First-principles data

[PBE0] A-type La2O3, Y_La–Y_La complex: trap level E_t − E_v (0/+) = 0.95 eV
[r2SCAN+rVV10] KBiSe2(0001) surface in #166, top layer a half-occupied layer of K, then Se, from the bulk band edges: conduction band minimum below the vacuum level = 0.75 eV